{"formula": "In2RuLi", "sg": "Fm-3m", "xc": "r2SCAN + SOC", "remark": "not checked against measurements", "square of the Drude plasma energy, (ħω_p)² [eV²]": 35.9}
{"formula": "Cu2TiAl", "sg": "Fm-3m", "xc": "PBEsol", "remark": "not checked against measurements", "square of the Drude plasma energy, (ħω_p)² [eV²]": 22.5}
{"formula": "L12 TiIr3", "sg": "Pm-3m", "xc": "RPBE", "remark": "not checked against measurements", "square of the Drude plasma energy, (ħω_p)² [eV²]": 33.7}
{"formula": "Mo2Zr Laves phase", "xc": "RPBE", "remark": "not checked against measurements", "square of the Drude plasma energy, (ħω_p)² [eV²]": 23.9}
{"formula": "θ-TaN", "sg": "P-6m2", "xc": "RPBE", "remark": "not checked against measurements", "squared Drude plasma frequency (ħω_p)² along a [eV²]": 1.07, "square of the intraband plasma energy along the c axis [eV²]": 0.700}
{"formula": "Co2CaSi2", "sg": "I4/mmm", "xc": "r²SCAN", "remark": "not checked against measurements", "squared Drude plasma frequency (ħω_p)² along a [eV²]": 13.6, "square of the intraband plasma energy along the c axis [eV²]": 23.8}
{"formula": "AlB2-type NbB2", "sg": "P6/mmm", "xc": "r2SCAN + SOC", "remark": "not checked against measurements", "squared Drude plasma frequency (ħω_p)² along a [eV²]": 72.6, "square of the intraband plasma energy along the c axis [eV²]": 78.5}
{"formula": "fluorite-type PtGa2", "sg": "Fm-3m", "xc": "r2SCAN + SOC", "remark": "not checked against measurements", "square of the Drude plasma energy, (ħω_p)² [eV²]": 65.2}
{"formula": "SnTi2C MAX phase", "sg": "P63/mmc", "xc": "RPBE", "remark": "not checked against measurements", "squared Drude plasma frequency (ħω_p)² along a [eV²]": 23.8, "square of the intraband plasma energy along the c axis [eV²]": 9.28}
{"formula": "Ni2CaP2", "sg": "I4/mmm", "xc": "r²SCAN", "remark": "not checked against measurements", "squared Drude plasma frequency (ħω_p)² along a [eV²]": 19.0, "square of the intraband plasma energy along the c axis [eV²]": 28.1}
{"formula": "D011 NiAl3", "xc": "r²SCAN", "remark": "not checked against measurements", "squared Drude plasma frequency (ħω_p)² along a [eV²]": 22.0, "squared Drude plasma frequency (ħω_p)² along b [eV²]": 29.5, "square of the intraband plasma energy along the c axis [eV²]": 22.5}
{"formula": "D022 Al3Hf", "sg": "I4/mmm", "case": "D022 structure", "xc": "r²SCAN", "remark": "not checked against measurements", "squared Drude plasma frequency (ħω_p)² along a [eV²]": 26.5, "square of the intraband plasma energy along the c axis [eV²]": 22.5}
{"formula": "rock-salt HfN", "sg": "Fm-3m", "xc": "r²SCAN", "remark": "not checked against measurements", "square of the Drude plasma energy, (ħω_p)² [eV²]": 87.1}
{"formula": "InMgLi2", "sg": "Fm-3m", "xc": "r²SCAN", "remark": "not checked against measurements", "square of the Drude plasma energy, (ħω_p)² [eV²]": 45.2}
{"formula": "epsilon-Ti2N", "xc": "RPBE", "remark": "not checked against measurements", "squared Drude plasma frequency (ħω_p)² along a [eV²]": 9.20, "square of the intraband plasma energy along the c axis [eV²]": 23.8}
{"formula": "LiIr", "sg": "P-6m2", "xc": "r2SCAN + SOC", "remark": "not checked against measurements", "squared Drude plasma frequency (ħω_p)² along a [eV²]": 47.6, "square of the intraband plasma energy along the c axis [eV²]": 0.369}